When a surface Ti atom (bonded to 5 N, and to O of the adsorbate; 0.1 Å below the adsorbate-free surface's top heavy atom; one of 2 alike) beside intact adsorbed tBuCOOH on bare, unpassivated (100) TiN (surface concentration Γ = 0.86 nm⁻²) is calculated with r²SCAN ΔSCF on r²SCAN+rVV10 geometries (remark: its lab check passed, but had no case like this; at best metastable, as a reacted form is lower), the EB(Ti 2p3/2) − EB(substrate Ti 2p3/2) is 0.10 eV, the initial-state contribution to the Ti 2p3/2 core-level shift relative to the substrate peak is 0.18 eV and the final-state component of the Ti 2p3/2 CLS (referenced to the substrate line) is -0.08 eV. We ran r²SCAN ΔSCF on r²SCAN+rVV10 geometries on a surface Ti atom (bonded to 7 Si, and to F of the adsorbate; 0.2 Å above the adsorbate-free surface's top heavy atom; one of 2 alike) beside reacted XeF2 (split into Xe (on Ti) and 2 × F (on Ti)) on clean C54 TiSi₂(001) surface (surface concentration Γ = 0.64 nm⁻²) (remark: its lab check passed, but had no case like this; the thin slab distorts; the surface is metastable, as it has a lower form; other products may be lower) and found that its EB(Ti 2p3/2) − EB(substrate Ti 2p3/2) is 1.13 eV, its initial-state contribution to the Ti 2p3/2 core-level shift relative to the substrate peak is 1.34 eV and its final-state component of the Ti 2p3/2 CLS (referenced to the substrate line) is -0.21 eV. We ran r²SCAN ΔSCF on r²SCAN+rVV10 geometries on a surface Ti atom (bonded to 5 O, and to N of the adsorbate; 0.4 Å below the adsorbate-free surface's top heavy atom) beside the adsorbed product of the step SiMe3(NMe2) → SiMe3* + NMe2* on TiO₂(101) (anatase, clean surface) (surface concentration Γ = 0.86 nm⁻²) (remark: its lab check passed, but had no case like this; the product may have lower forms; less sure for a transition metal in a compound) and found that its EB(Ti 2p3/2) − EB(substrate Ti 2p3/2) is -0.44 eV, its initial-state contribution to the Ti 2p3/2 core-level shift relative to the substrate peak is -0.39 eV and its final-state component of the Ti 2p3/2 CLS (referenced to the substrate line) is -0.05 eV.